First-principles data

formula  system  theory  remark  result
MoO(OH)(a) + H(a) → MoO(a) + H2O(a) step on a β-Mo2N(001) slab with both Mo and N in the terminating layer  -  rev-vdW-DF2  the program warned about an electronic state; the saddle is only one stage's, and another may be higher; DFT didn't follow the whole path  d_TS(Mo-O), breaking bond 2.19 angstrom; O–H distance in the transition state, forming bond 1.18 angstrom; ν‡ (magnitude of the imaginary frequency, fixed slab) 1179 cm^-1; total net Bader charge of the adsorbed species in the TS geometry -0.53 e; ZPE correction to the forward barrier 0.01 eV
the reaction MoOI* → MoI* + O* on Si-terminated Mo3Si(110)  -  rev-vdW-DF2  -  d_TS(Mo-O), breaking bond 2.43 angstrom; ν‡ (magnitude of the imaginary frequency, fixed slab) 38 cm^-1; total net Bader charge of the adsorbed species in the TS geometry -1.19 e; ZPE correction to the forward barrier -0.02 eV
Mo(CO)2(a) → Mo(CO)(a) + CO(a) on nitrogen-precovered molybdenum (110) at 10.7 N nm⁻²  1.12 nm² cell  rev-vdW-DF2  the layer has a lower arrangement that the search missed; the barrier may be too high, as the path starts above the reactants' lowest state; the surface itself rearranges; the layer rearranges into a higher form than its reference, and a lower one may exist  d_TS(Mo-O), breaking bond 3.06 angstrom; ν‡ (magnitude of the imaginary frequency, fixed slab) 57 cm^-1; total net Bader charge of the adsorbed species in the TS geometry 0.93 e; ZPE correction to the forward barrier -0.02 eV
MoO2Cl2(ads) → MoOCl2(ads) + O(ads) on tetragonal MoSi2(112) (Si termination, Si precoverage 16.9 nm⁻²)  1.24 nm² cell  rev-vdW-DF2  the layer has a lower arrangement that the search missed; the saddle has no imaginary mode on a rigid slab; the surface itself rearranges; counts from the reactant's rearranged layer; the top may be too high, as its layer is in a higher form than the reactant's; the saddle is mainly another motion than the bond's breaking; further bonds break past the saddle  d_TS(Mo-O), breaking bond 2.38 angstrom; total net Bader charge of the adsorbed species in the TS geometry -3.26 e; ZPE correction to the forward barrier 0.00 eV